crystal & space group & system & theory & remark & result \\
\hline
(010)-oriented Ag$_{3}$BrI$_{2}$ surface & Imm2, #44 & 13.5 Å film & PET-OMAD-S (machine-learned potential) & - & surface formation energy 0.1 J m-2 \\
K$_{2}$NbCl$_{6}$ & P-3m1, #164 & neutral interstitial Nb, 27-atom cell & r2SCAN+D3(BJ) & - & N(E) within ~0.4 eV of E$_{F}$ 0.562 states/eV per atom \\
SrZnGa & Imm2 & (100) surface, 6.9 Å film & r²SCAN & - & theoretical E$_{g}$ 0.0 eV \\
rhombohedral BN & - & substitutional C impurity at the N site, 1 in 32 & MACE-MPA-0 (machine-learned potential) & doubtful: it includes the strain energy of another functional's geometry & substitution energy E$_{sub}$ 3.9 eV \\
La$_{2}$Au$_{4}$Ga$_{3}$Sb & P-4m2, #115 & neutral Ga antisite on the Au site (site 2 of 3), 30-atom cell, from the pure elements & HSE & doubtful: it includes the strain energy of another functional's geometry & formation enthalpy 0.0 eV \\
Ag$_{2}$HgGeSe$_{2}$Te$_{2}$ & C2, #5 & substitutional Ni impurity at the Ag site, 1 in 8 & r²SCAN & doubtful: the moment doesn't fit the electron count, so bands are partly filled on this k-mesh & total spin moment per cell 1.289 μ_B; maximum local spin moment 0.989 μ_B \\
Rb$_{2}$CuAuO$_{4}$ & Amm2, #38 & - & OFR2 & - & theoretical E$_{g}$ 0.7 eV \\
ScAlGe & C2/m & (100) surface, 4.1 Å film & DFT-LDA & - & work function Φ 3.7 eV \\
TaW$_{2}$Mo$_{5}$ & I4/mmm, #139 & substitutional Zr impurity at the W site, 1 in 8 & MACE-MPA-0 (machine-learned potential) & - & substitution energy E$_{sub}$ 0.0 eV \\
Ti2Mo3Si4 & P21/c & - & HSE03 & - & N(E) within ~0.4 eV of E$_{F}$ 0.538 states/eV per atom \\
Pd$_{4}$Cu$_{3}$As & I4/mmm, #139 & neutral Pd antisite on the As site, 32-atom cell, from the pure elements & PET-OMat-S (machine-learned potential) & - & formation enthalpy 0.4 eV \\
Mg2FeRh4Ge & P4/mmm & neutral Fe-on-Mg antisite (site 2 of 2), 32-atom cell, from the pure elements & r2SCAN+rVV10 & - & formation enthalpy 0.6 eV \\
ordered Sn$_{0.1}$Ge$_{0.3}$Si$_{0.6}$ & Cm, #8 & neutral vacant Si site (site 4 of 6), 30-atom cell, from the pure elements & WC & doubtful: it includes the strain energy of another functional's geometry & formation enthalpy 2.5 eV \\
Hf6CN2 & P-31m & - & PET-OMAD-S (machine-learned potential) & - & C$_{44}$ 58.98 GPa; Poisson's ratio ν$_{H}$ in the Hill approximation 0.275; longitudinal sound velocity v$_{l}$ (polycrystalline) 4.453 km s⁻¹; transverse sound velocity v$_{t}$ of the polycrystalline aggregate 2.480 km s⁻¹; elastic Debye temperature θ$_{D}$ 330.1 K \\
Pt$_{3}$Ni & Pmmm, #47 & - & HSE & - & theoretical E$_{g}$ 0.0 eV \\
(110)-oriented beta-cristobalite-type GeO$_{2}$ surface & I-42d, #122 & 9.0 Å film & SCAN & - & E$_{vac}$ − E$_{VBM}$ 8.5 eV \\